Calculated properties

At the PW91 level, Sn2PbSi (space group Pmm2) (remark: doubtful) shows a D(E) averaged from about 0.2 eV below to about 0.2 eV above E_F of 0.123 states/eV per atom.